KIO<sub>3</sub> [P1] | DFT (PBE) | enthalpy of formation: -0.9 eV atom⁻¹; vs measured: formation enthalpy = -501.4 kJ/mol (298 K)
VSnTe<sub>4</sub> [P3m1] | PBE+D3(BJ) | enthalpy of formation: -0.1 eV atom⁻¹